Calculated properties

La₄C₃Br₂ [C2/m, #12] by DFT (r2SCAN) -> volume per atom 23.6 Å³/atom
Cd2P2Se6 [R-3] by r²SCAN+rVV10 -> volume per atom 24.8 Å³/atom